First-principles data

Crystal	Functional	Remark	H(TS) − H(separated reactants) at 298 K on the singlet (S = 0) surface [kJ mol⁻¹]
the gas-phase ligand exchange TaH3Cp2 + Al(CH3)3 → TaH2(CH3)Cp2 + AlH(CH3)2	r²SCAN-D4//ωB97X-D3(BJ)	not checked against measurements	105.4